Simulation summary

| formula | symmetry | system | theory | result |
|---|---|---|---|---|
| Ru | P63/mmc | freestanding 0.47-nm-thick (10-10)-oriented thin film, 4 atomic layers thick, outermost Ru layer on each side 0.78 Å from the subsurface layer before relaxation | PBEsol on rescaled r2SCAN geometries | density of states at the Fermi level 1.37 states/(eV atom) |
| WSi2 | I4/mmm | free-standing 0.68 nm thick (110) film, 3 atomic layers, with 5.6 H atoms/nm² adsorbed in an ordered layer on the top face | PBEsol on rescaled r2SCAN geometries | density of states at the Fermi level (per atom of the conductor) 0.692 states/(eV atom) |